{"formula": "OsRuTe₄", "sg": "P2/m", "case": "(1 1 0) surface, 12.8 Å film", "xc": "SG4", "ionization energy [eV]": 4.46}
{"formula": "Fe₂Pt₅Rh₂", "sg": "Fmmm", "case": "(0 0 1) surface, 11.5 Å film", "xc": "DFT (r2SCAN)", "surface energy [J/m2]": 2.23}